formula; space group; method; remark; energy of mixing from Ni3Cu2Ga and Ni3Cu2Al in the P-3m1 structure [meV/atom]
Ni6Cu4AlGa; C2/m; HISS; doubtful: it includes the strain energy of another functional's geometry; -0.086